Within DFT (r2SCAN), La5ThIn2 (P4/mmm) is found to have a ΔEf of -0.3 eV atom⁻¹.

Within DFT (r2SCAN), calcium cyanamide (R-3m) is found to have a ΔEf of -1.0 eV atom⁻¹. Measurements on it find a formation enthalpy of -350.6 kJ/mol, or -0.9084 eV/atom (F5_1, 298 K).

the lithium vanadium rhenium oxide LiV2ReO9 (P2) was studied in DFT (r2SCAN), where its ΔEf equals -2.1 eV atom⁻¹.

Fe3Pd2Zn intermetallic (P-3m1) was studied in DFT-PBE, where its ΔEf equals -0.1 eV atom⁻¹.

Within DFT (r2SCAN), SrAg3Bi2 intermetallic (P-3m1) is found to have a ΔEf of -0.3 eV atom⁻¹.

Within DFT (r2SCAN), CoRuAl2 (Fm-3m) is found to have a ΔEf of -0.6 eV atom⁻¹.

Within DFT (r2SCAN), the lutetium hafnium rhodium antimonide LuHf2Rh2Sb3 (Imm2) is found to have a ΔEf of -1.0 eV atom⁻¹.

Within DFT (r2SCAN), LiBe3AlS5 (P21) is found to have a ΔEf of -1.3 eV atom⁻¹.